ordered GaP0.6As0.4 in Cm
functional: DFT-LDA
volume: 20.8 Å³/atom

MoC in Cmcm
functional: r2SCAN+SOC
volume: 11.3 Å³/atom